Computed values

At the r2SCAN+rVV10 level, the band of the bend of CH bonded to two C and Ru (mixed with the C-C stretch of CH bonded to two C and Ru; wag of CH2 bonded to two C; the highest in wavenumber of 8 such; 2 modes per cell) at the reacting site after the step Ru(chd)(CO)3 → Ru(chd)(CO)2* + CO (chd = 1,3-cyclohexadiene) on (101)-oriented alpha-cristobalite SiO2 with 4.9 Q3 Si-OH surface sites per nm² (cell area 1.6 nm²) (remark: the product may have lower forms) shows a proportion of the band due to the named motion of 47 %.